Simulation summary

Formula	Space group	Theory	Result	experiment
Sr$_7$Pa$_4$TiF$_{44}$	P1, No. 1	DFT (r2SCAN)	density 4.43 g/cm³; decomposition energy ΔE$_d$ (compound minus competing phases) 50 meV per atom; cohesive energy 5.09 eV per atom	-
Sc$_4$Sb$_3$S	Cmmm, No. 65	r2SCAN+rVV10	density 5.15 g/cm³; decomposition energy ΔE$_d$ (compound minus competing phases) 60 meV per atom; cohesive energy 4.87 eV per atom; electronic density of states at the Fermi level N(E$_F$) 0.29 per eV per atom	-
Sr$_4$AlTi$_2$NbO$_{12}$	I4/mmm, No. 139	r2SCAN+rVV10	density 5.34 g/cm³; decomposition energy ΔE$_d$ (compound minus competing phases) 3 meV per atom; cohesive energy 6.56 eV per atom	-
half-Heusler TmNiSb	-	DFT (r2SCAN)	density 9.52 g/cm³; decomposition energy ΔE$_d$ (compound minus competing phases) -125 meV per atom	-
olivine-type LiScSiO$_4$	-	DFT (r2SCAN)	density 3.20 g/cm³; decomposition energy ΔE$_d$ (compound minus competing phases) -14 meV per atom; cohesive energy 6.32 eV per atom	-
Ni8Si	I4/mmm	DFT (r2SCAN)	density 8.80 g/cm³; decomposition energy ΔE$_d$ (compound minus competing phases) 27 meV per atom; cohesive energy 4.80 eV per atom; electronic density of states at the Fermi level N(E$_F$) 0.81 per eV per atom	-
As$_2$Te$_2$Se	R$\bar{3}$m, No. 166	r2SCAN+D4	density 5.99 g/cm³; decomposition energy ΔE$_d$ (compound minus competing phases) 5 meV per atom	-
NiAl2O4	Fd-3m	DFT (r2SCAN)	density 4.44 g/cm³; decomposition energy ΔE$_d$ (compound minus competing phases) 70 meV per atom; cohesive energy 5.95 eV per atom	density 4.45 g/cm³ (cubic, theoretical density)
TbMn$_6$Ge$_6$	P6/mmm, No. 191	DFT (r2SCAN)	density 8.09 g/cm³; decomposition energy ΔE$_d$ (compound minus competing phases) 38 meV per atom; electronic density of states at the Fermi level N(E$_F$) 0.26 per eV per atom	-
chalcopyrite MgSnAs$_2$	-	DFT (r2SCAN)	density 4.40 g/cm³; decomposition energy ΔE$_d$ (compound minus competing phases) -40 meV per atom; cohesive energy 3.09 eV per atom	-
Li$_4$Mn$_3$OF$_{11}$	P1, No. 1	r2SCAN+U	density 3.50 g/cm³; decomposition energy ΔE$_d$ (compound minus competing phases) 44 meV per atom	-
Y$_5$Cu$_2$Te$_2$	Cmce, No. 64	r2SCAN+rVV10	density 5.91 g/cm³; decomposition energy ΔE$_d$ (compound minus competing phases) 29 meV per atom; cohesive energy 4.67 eV per atom; electronic density of states at the Fermi level N(E$_F$) 0.69 per eV per atom	-
MoTeSe	P$\bar{3}$m1, No. 164	r2SCAN+rVV10	density 7.25 g/cm³; decomposition energy ΔE$_d$ (compound minus competing phases) 29 meV per atom; cohesive energy 4.24 eV per atom	-
Li$_2$SiOS$_2$	Cmc2$_1$, No. 36	DFT (r2SCAN)	density 1.98 g/cm³; decomposition energy ΔE$_d$ (compound minus competing phases) 39 meV per atom; cohesive energy 4.49 eV per atom	-
TbIrSn	P$\bar{6}$2m, No. 189	DFT (r2SCAN)	density 12.31 g/cm³; decomposition energy ΔE$_d$ (compound minus competing phases) -69 meV per atom; electronic density of states at the Fermi level N(E$_F$) 0.76 per eV per atom	-
Pb$_2$UTeO$_8$	P2$_1$/c, No. 14	r2SCAN+rVV10	density 8.57 g/cm³; decomposition energy ΔE$_d$ (compound minus competing phases) -21 meV per atom; cohesive energy 5.14 eV per atom	-